DFT results

1. triclinic Hg3GeO4 (#1): r2SCAN+rVV10 (remark: doubtful) harmonic average of the effective mass of holes over crystal directions 1.142 m_e
2. tetragonal Ni2Fe5Mn (#139): SOGGA DOS within ~0.4 eV of EF 1.264 states/eV per atom, spin polarization near EF -30.96 %, largest single-site spin moment (m_max) 2.642 μ_B
3. C5H5ClIAs (P21/m), at 3 GPa: r2SCAN+D3(BJ) (remark: doubtful) CBM effective mass 1.34 m_e
4. Be2Zn2STe3 (Pmm2): r2SCAN E_onset (α = 10 μm⁻¹) 3.266 eV, optical reflectance for 589 nm light 23.79 %, index of refraction n for 589 nm light 2.904, Im(ñ) at 589 nm 0.009, index of refraction n for 193 nm light 2.050, Im(ñ) at 193 nm 2.630
5. hexagonal NiY (#194): PBEsol (remark: doubtful) average band velocity magnitude at EF 4.265 10⁵ m/s
6. rhombohedral Ga4Pt2CoCa (#166): PBEsol magnetic moment per atom 0.08 μB per atom
7. orthorhombic BiSc2Y2Se3 (#65): SCAN (remark: doubtful: it includes the strain energy of another functional's geometry) formation enthalpy -1.61 eV atom⁻¹
8. orthorhombic NiTa5 (#65): r2SCAN V/N 16.8 A^3/atom
9. ZnCl2, sheet: PBEsol softest optical mode frequency at q = 0 (negative if unstable) 125.5 cm⁻¹
10. MnFe8Pt2Pd (Amm2): r2SCAN (remark: not the ground state) V/N 13.3 A^3/atom
11. wurtzite-derived Mg2PN3, +1.5% [001] uniaxial strain, lateral dimensions fixed: MACE-MPA-0 (machine-learned potential) elastic strain energy 1.669 meV per atom, longitudinal stress in uniaxial tension (+) or compression (−) 3.249 GPa
12. NiAgIr6 (P4/mmm): PET-OMat-S (machine-learned potential) B0 265 GPa